DFT (PBEsol) predicts that the (100) surface of NbWMo in Fmm2 (4.8 Å film) has a mean distance to the nearest neighbour of 2.532 Å, a distance between the film's outermost nuclei of 3.030 Å and a shortest distance between two atoms of 2.489 Å.
DFT (PBE) gives a trigonal CuGaS$_{2}$(11$\bar{2}$0) slab in No. 156 (3.8 Å thick film) a mean distance to the nearest neighbour of 2.216 Å, a distance between the film's outermost nuclei of 2.578 Å and a shortest distance between two atoms of 2.192 Å.
DFT (PBE) gives an orthorhombic O$_{4}$VW(010) slab in No. 65 (10.3 Å thick film) a mean distance to the nearest neighbour of 1.945 Å, a distance between the film's outermost nuclei of 9.661 Å and a shortest distance between two atoms of 1.871 Å.
DFT (PBE) predicts that a trigonal Be$_{2}$Cd$_{2}$S$_{3}$Te(11$\bar{2}$0) slab in No. 156 (7.8 Å thick film) has a mean distance to the nearest neighbour of 2.273 Å, a distance between the film's outermost nuclei of 7.704 Å and a shortest distance between two atoms of 2.018 Å.
DFT (PBEsol) gives the (0001) surface of hexagonal La2O3 in P-3m1 (6.0 Å film) a mean distance to the nearest neighbour of 2.406 Å, a distance between the film's outermost nuclei of 4.155 Å and a shortest distance between two atoms of 2.333 Å.
DFT (PBE) predicts that a monoclinic Cs$_{2}$F$_{4}$I$_{2}$Pd(100) slab in No. 12 (8.8 Å thick film) has a mean distance to the nearest neighbour of 2.391 Å, a distance between the film's outermost nuclei of 6.776 Å and a shortest distance between two atoms of 1.969 Å.
DFT (PBEsol) gives a monoclinic GeMgO$_{3}$(100) slab in No. 12 (12.4 Å thick film) a mean distance to the nearest neighbour of 1.824 Å, a distance between the film's outermost nuclei of 12.25 Å and a shortest distance between two atoms of 1.736 Å.
DFT (PBEsol) predicts that a wurtzite GaP(10$\bar{1}$0) slab (13.3 Å thick film) has a mean distance to the nearest neighbour of 2.321 Å, a distance between the film's outermost nuclei of 11.50 Å and a shortest distance between two atoms of 2.248 Å.
DFT (PBEsol) gives a rhombohedral IrRu(11$\bar{2}$0) slab in No. 166 (9.4 Å thick film) a mean distance to the nearest neighbour of 2.600 Å, a distance between the film's outermost nuclei of 7.807 Å and a shortest distance between two atoms of 2.569 Å.
DFT (PBEsol) gives a monoclinic Au$_{3}$CuSn$_{4}$(100) slab in No. 12 (16.2 Å thick film) a mean distance to the nearest neighbour of 2.672 Å, a distance between the film's outermost nuclei of 15.70 Å and a shortest distance between two atoms of 2.542 Å.
DFT (PBE) gives a tetragonal FeNi(110) slab in No. 99 (5.3 Å thick film) a mean distance to the nearest neighbour of 2.470 Å, a distance between the film's outermost nuclei of 3.571 Å and a shortest distance between two atoms of 2.456 Å.
r2SCAN+D3(BJ) gives a freestanding sheet of monoclinic BiSbSeTe$_{2}$ in No. 12 (2 layers thick) a mean distance to the nearest neighbour of 2.967 Å, a height between the outermost atoms of 17.41 Å and a mean spacing of the layers of 10.26 Å.
DFT (PBEsol) predicts that an orthorhombic ordered NbAs$_{0.5}$P$_{0.5}$(010) slab in No. 44 (5.1 Å thick film) has a mean distance to the nearest neighbour of 2.497 Å, a distance between the film's outermost nuclei of 3.399 Å and a shortest distance between two atoms of 2.444 Å.
r2SCAN+D3(BJ) predicts that a sheet of 3R-NbS2 in R3m (2 layers) has a mean distance to the nearest neighbour of 2.473 Å, a height between the outermost atoms of 9.185 Å and a mean spacing of the layers of 6.078 Å.
DFT (PBEsol) predicts that a tetragonal NbP(110) slab in No. 109 (7.0 Å thick film) has a mean distance to the nearest neighbour of 2.448 Å, a distance between the film's outermost nuclei of 5.960 Å and a shortest distance between two atoms of 2.376 Å.
DFT (PBE) predicts that the (100) surface of Zr2Au in I4/mmm (9.9 Å film) has a mean distance to the nearest neighbour of 2.922 Å, a distance between the film's outermost nuclei of 8.195 Å and a shortest distance between two atoms of 2.895 Å.